At the GGA-PBEsol level, neutral C in an interstitial position in 6R-calcium disilicide (24-site supercell, μ_Ca at the Ca-rich limit) shows a ΔEf of 2.55 eV.
At the PBEsol+D3(BJ) level, a neutral As-on-P antisite (site 1 of 4) in Ga4AlP4As (Cm) (30-atom cell, from the pure elements) (remark: doubtful: it includes the strain energy of another functional's geometry) shows a ΔEf of 0.19 eV.
At the DFT-LDA level, neutral interstitial S in CdHg2S3 (P3m1) (pure-element reservoirs, 24-atom supercell) shows a ΔEf of 1.30 eV.
According to PET-OMat-S (machine-learned potential), a neutral C-on-Si antisite defect (site 2 of 4) in Si4CGe3 (R3m) (pure-element reservoirs, 32-atom supercell) has a ΔEf of 1.61 eV.
According to WC, a neutral Au vacancy in AuCuAl4 (Cccm) (pure-element reservoirs, 36-atom supercell) (remark: doubtful: it includes the strain energy of another functional's geometry) has a ΔEf of 1.43 eV.
According to PET-OMat-S (machine-learned potential), a neutral Zr-on-Hf antisite in HfZrO4 (P-4m2) (24-atom cell, from the pure elements) has a ΔEf of 0.27 eV.
At the GGA-PBE level, a neutral Nb vacancy (site 1 of 2) in Nb2VN3 (Pmn21) (pure-element reservoirs, 24-atom supercell) shows a ΔEf of 4.36 eV.
According to GGA-PBEsol, a neutral Al vacancy in ordered Ga0.5Al0.5P0.5Sb0.5 (R3m) (biaxial ε∥ = -2.25%, (0001) plane in the ordered lattice's basis, cell size 28 atoms, μi at pure-element values) has a ΔEf of 0.85 eV.
According to PBE+D4, neutral H in an interstitial position in ordered Mg0.25Zn0.75O (P3m1) (pure-element reservoirs, 32-atom supercell) (remark: doubtful: it includes the strain energy of another functional's geometry) has a ΔEf of 1.54 eV.
At the GGA-PBE level, a neutral Hf-on-Sn antisite defect in ordered Hf0.5Ti0.5SnS4 (C2/m) (pure-element reservoirs, 24-atom supercell) shows a ΔEf of -3.71 eV.
According to r²SCAN, a neutral H interstitial in LaPb3 (P4/mmm) (under +1% of biaxial strain in the (001) plane, 32-atom cell, La-rich) (remark: doubtful: it includes the strain energy of another functional's geometry) has a ΔEf of 0.78 eV.
At the PBE+D3(BJ) level, a neutral S vacancy (next to 3 In) in rhombohedral zinc thioindate (R3m) (pure-element reservoirs, 28-atom supercell) shows a ΔEf of 1.99 eV.
At the DFT-LDA level, a neutral Li vacancy in Na2LiF3 (P-3m1) (pure-element reservoirs, 24-atom supercell) (remark: doubtful: it includes the strain energy of another functional's geometry) shows a ΔEf of 6.87 eV.
At the GGA-PBEsol level, a neutral Al-on-In antisite defect in ordered In0.5Al0.25Ga0.25P0.75As0.25 (Amm2) (pure-element reservoirs, 32-atom supercell) shows a ΔEf of -0.67 eV.
According to GGA-PBE, a neutral O vacancy (site 1 of 4) in HfSn3O8 (Pmmm) (pure-element reservoirs, 24-atom supercell) (remark: doubtful: it includes the strain energy of another functional's geometry) has a ΔEf of 3.66 eV.
According to PET-OMat-S (machine-learned potential), a neutral In vacancy in BiInO3 (R32) (30-atom cell, from the pure elements) has a ΔEf of 4.77 eV.
At the SevenNet-l3i5 (machine-learned potential) level, a neutral Se vacancy (site 2 of 3) in ordered Sn0.25Ge0.75S0.25Se0.75 (R3m) (pure-element reservoirs, 32-atom supercell) shows a ΔEf of 1.58 eV.
According to r2SCAN+rVV10, neutral O in an interstitial position in ordered Hf0.6Zr0.4N (R-3m) (pure-element reservoirs, 40-atom supercell) (remark: doubtful: it includes the strain energy of another functional's geometry) has a ΔEf of -0.80 eV.
At the r2SCAN+rVV10 level, a neutral H vacancy (next to 2 Ga) in AlGaH6 (Imma) (32-atom cell, from the pure elements) (remark: doubtful: it includes the strain energy of another functional's geometry) shows a ΔEf of 0.90 eV.
At the GGA-PBEsol level, a neutral Cu vacancy (site 6 of 6) in Ag7Cu6Al (Pm) (pure-element reservoirs, 28-atom supercell) shows a ΔEf of 0.78 eV.
According to GGA-PBE, a neutral Ta vacancy in TaTiB4 (P6/mmm) (pure-element reservoirs, 24-atom supercell) (remark: doubtful: it includes the strain energy of another functional's geometry) has a ΔEf of 2.50 eV.
According to PET-OMAD-S (machine-learned potential), a neutral Nb vacancy in ordered Ta0.75Nb0.25C (P4/mmm) (pure-element reservoirs, 32-atom supercell) has a ΔEf of 4.27 eV.
At the MACE-MPA-0 (machine-learned potential) level, a neutral Pt vacancy in SrPtGe3 (I4mm) (pure-element reservoirs, 25-atom supercell) shows a ΔEf of 2.30 eV.
At the PET-MAD-S 1.6 (machine-learned potential) level, a neutral S vacancy (next to 3 Cd and 3 Pb) in Pb2CdS2Se (P3m1) (pure-element reservoirs, 24-atom supercell) shows a ΔEf of 2.88 eV.